DFT results

Within PBEsol+DMFT, Pd3Fe8Mn (space group Pmmm) is found to have a largest local d moment surviving at long times in the paramagnet of 3.585 μB and a largest equal-time local magnetic moment of any d shell of 3.737 μB.
Within PBEsol+DMFT, CoRu7 (space group R-3m) is found to have a largest local d moment surviving at long times in the paramagnet of 0.934 μB, a largest equal-time local magnetic moment of any d shell of 1.675 μB and a mass enhancement m*/m of 1.633.
AlMo3Nb3Hf (space group R3) was studied in PBEsol+DMFT, where its largest local d moment surviving at long times in the paramagnet equals 0.078 μB, its largest equal-time local magnetic moment of any d shell equals 1.778 μB and its mass enhancement m*/m equals 1.106.
Within PBEsol+DMFT, Ni2MnNb (space group I4/mmm) (cell parameters taken from MoMnNi2) is found to have a largest local d moment surviving at long times in the paramagnet of 1.911 μB and a largest equal-time local magnetic moment of any d shell of 2.609 μB.